Simulation summary

Formula & Space group & System & Theory & Remark & Result & observed \\
\hline
Al4AuCuHf6 & I4/mmm & - & HSE06 hybrid DFT & - & theoretical band gap 0.00 eV & - \\
PbCd2SSe2 & Cm & - & PET-OMat-S+D3(BJ) (machine-learned potential) & - & lowest optical phonon at the zone centre (negative if imaginary) 23.77 cm⁻¹ & - \\
V4Co3SrO12 & Im-3 & - & r2SCAN meta-GGA & - & density 5.507 g/cm³; mean distance to the nearest neighbour 1.983 Å; lattice constant a 7.356 Å; mean distance from the Sr site to its 12 nearest neighbours 2.626 Å & - \\
InHg2CuS4 & Cm & - & revTPSS & doubtful: it includes the strain energy of another functional's geometry & energy of formation -0.22 eV/atom & - \\
Pb4SSe2Te & F222 & (110) in-plane biaxial strain of +3% & PET-OMAD-S (machine-learned potential) & - & energy relative to the unstrained cell 12.50 meV/atom; mean in-plane stress, positive in tension 2.198 GPa & - \\
ReV8 & I4/mmm & - & r2SCAN meta-GGA & - & lowest optical phonon at the zone centre (negative if imaginary) 135.3 cm⁻¹ & - \\
Cd2HgSe2Te & Cm & - & PET-OMat-S (machine-learned potential) & - & energy of formation -0.43 eV/atom & - \\
Sr3BaO3 & Imm2 & (001) in-plane biaxial strain of +0.5% & DFT (PBEsol) & doubtful: the gap is so narrow that the bands may be inverted & hole mass (harmonic mean over directions) 0.457 m_e & - \\
ScY2LaP4 & P2/m & - & SG4 & - & theoretical band gap 0.00 eV & - \\
TiNiAl4 & I212121 & - & r2SCAN meta-GGA & - & density 4.044 g/cm³; mean distance to the nearest neighbour 2.557 Å; lattice constant a 8.067 Å; lattice constant b 8.963 Å; lattice constant c 9.743 Å & - \\
C2N2Te3 & Pnma & - & r²SCAN+D3(BJ) & - & longest distance from Te to its first shell of neighbours 2.730 Å & - \\
CuPd5 & P-62m & - & MACE-MPA-0 (machine-learned potential) & - & shear modulus (Hill average) 43.82 GPa; Young's modulus (Hill average) 119.2 GPa; elastic constant C11 204.3 GPa; elastic constant C12 128.1 GPa; elastic constant C13 90.88 GPa; elastic constant C33 246.8 GPa & - \\
HfMnCu2S4 & Fmm2 & - & mBEEF & doubtful: it includes the strain energy of another functional's geometry & energy of formation -0.92 eV/atom & - \\
Cu4Pt3 & R3m & pressure: 1.5 GPa & r2SCAN meta-GGA & - & density of states within about 0.2 eV of the Fermi level 0.458 states/eV per atom & - \\
VBr2Cl & Ama2 & - & r2SCAN meta-GGA & - & density of states within about 0.2 eV of the Fermi level 0.350 states/eV per atom; spin polarisation near the Fermi level 100 %; largest spin moment on one atom 1.861 μB & - \\
orthorhombic ruthenium diboride & - & - & TPSS & - & density of states within about 0.2 eV of the Fermi level 0.208 states/eV per atom & - \\
CoPt3Al12 & P4/mmm & - & r2SCAN meta-GGA & - & density of states within about 0.4 eV of the Fermi level 0.380 states/eV per atom & - \\
A15 Mo3Ge & - & pressure: 1.5 GPa & DFT (PBEsol) & - & theoretical band gap 0.00 eV & Mo3Ge (A15, Pm-3n) at ambient pressure: band gap = 0 eV (a metal, no gap) \\
C14H12N2S4 & P-1 & pressure: 2 GPa & rVV10 & - & volume 10.1 Å³/atom & - \\
ScAsO3 & R3m & - & DFT-LDA & - & mean electron mass 1.05 m_e & - \\
Cs3SO4H & P-43m & +2% [111] uniaxial strain & DD-PBE0 & - & theoretical band gap 5.56 eV & - \\
SnTe2 (tin ditelluride) & R-3m & - & rev-vdW-DF2 & - & elastic constant C44 -7.46 GPa & - \\
MgNi2 & Pnma & on the lattice of MgPd2 & DFT (PBEsol) & - & net moment 0.04 μB/atom & - \\
Hf2Mn4Al3 & P-3m1 & on the lattice of Ti2Mn4Al3 & DFT-LDA & - & net moment 0.33 μB/atom & - \\